gas-phase reaction Ge(iBu)4 → GeH(iBu)3 + Me2C=CH2 / transition-state theory on r2SCAN-D4//PBE0-D3(BJ) (remark: not checked against measurements) / log10 of the HPL rate constant k∞ in s⁻¹ at 200 °C -23.0 / log10 of the HPL rate constant k∞ in s⁻¹ at 300 °C -16.5 / log10 of the HPL rate constant k∞ in s⁻¹ at 400 °C -11.9
a free-standing (100) film of 7 cation layers cut from anatase (I41/amd) TiO2, bare / r2SCAN on r2SCAN+rVV10 geometries (remark: not checked against measurements) / surface energy γ (mean of both faces) 0.82 J m-2 / absolute electrostatic potential energy difference between the vacuum regions on either side of the slab 0.00 eV
Al (space group Fm-3m), A-type step on the (111) surface, one atomic layer in height, derived from (223) without reconstruction, steps separated by terraces of width 11.5 Å / PBEsol (remark: such dipoles came out smaller than the few measured ones) / dipole moment per step-edge period μ_step (positive for a work function decrease) -0.062 D
HCl on hydroxylated α-Al2O3(0001) with 15.3 bridging OH per nm², undissociated, 0.73 molecules/nm² / ωB97M-V//r2SCAN+rVV10 (remark: not checked against measurements; at best metastable, as a reacted form is lower in r2SCAN+rVV10) / E_slab+ads − E_slab − E_ads,free -0.38 eV
gaseous ZrF4(NMe3), name: tetrafluoro(trimethylamine)zirconium / ωB97X-D3(BJ) / zero-point energy 3.605 eV
O vacancy near the interface of m-HfO2(001) on a-SiO2, 0.6 Å into the amorphous SiO2 from interface 1, total charge 0, reaction: the O vacancy + H2 → 2 H on its cations / r²SCAN (remark: one path at one site in one model; a lower spin state wasn't relaxed; not checked against measurements) / forward barrier height 0.33 eV / activation energy of the reverse reaction 1.82 eV
missing O atom at the (010) 180° domain wall of ferroelectric orthorhombic HfO2 (space group Pca2₁), with the tetragonal pattern reversed and the polar layers in register, which is locally Pbca, charge 0, defect at (0.25, 0.75, 0.25) of the non-polar parent's cell, 3-fold O site, one defect per 53 Å² of wall, wall moving with oxygen staying in its cation tetrahedron / LDA on r2SCAN+rVV10 geometries (remark: not checked against measurements) / energy barrier for the domain wall to step through the defect in the easier direction 1.773 eV / activation energy for the domain wall to step through the defect (harder direction) 1.835 eV / highest overall energy barrier for domain-wall motion past the defect in the easier direction 1.991 eV / highest overall energy barrier for domain-wall motion past the defect in the harder direction 1.991 eV / ΔE‡ for motion of the undefected domain wall, same area of wall 1.975 eV
zincblende GaAs (space group F-43m), missing arsenic atom (V(As)), charge +2, spin 1/2, about C3v symmetry, nucleus: Ga with 3 As at 2.40 Å, 4.5 Å from the atom with the most spin / HSE06 (remark: this charge is never the stable one; the isotropic part lacks core polarization) / isotropic hyperfine parameter a(⁶⁹Ga) 19.3 MHz / b(⁶⁹Ga) (axial hf term, A∥ = a + 2b) 15.0 MHz